| Compound | Space group | System | Functional | Result |
|---|---|---|---|---|
| Nb4PdAg | Cmmm | on the lattice of Zr4PdAg | MACE-MPA-0 (machine-learned potential) | softest optical mode frequency at q = 0 (negative if unstable) -63.97 cm^-1 |
| SnReS$_3$Se | P3m1 | - | RPA@r2SCAN | enthalpy of formation -0.3 eV per atom |